Computed values

tetragonal AlMg6LiO8 (space group P4/mmm); mBJ; mean electron mass: 0.45 m_e